{"compound": "orthorhombic GaN3Ra3", "space_group": "Pnma", "method": "r²SCAN", "formation energy [eV/atom]": -0.48}
{"compound": "TlBiS2", "space_group": "R-3m", "method": "r2SCAN+rVV10", "formation energy [eV/atom]": -0.50}